DFT results

Calculations on a lead atom occupying an arsenic lattice site (Pb_As) (site 2 of 3) in tetragonal Cu₃PtSr₂As₄ [P4̄m2, no. 115] (6.25% Pb doping) with r2SCAN yield an a-axis length of 4.392 Å, a c of 9.989 Å, an average bond length at the dopant site (4 nearest neighbors) of 2.680 Å and a ΔV_atom/V_atom of 1.729 %.
Calculations on the (010) surface plane of monoclinic Al₂Cs₂P₂S [C2/m, no. 12] (t_film = 4.0 Å) with r²SCAN+SOC yield a conduction band minimum below the vacuum level of 1.3 eV.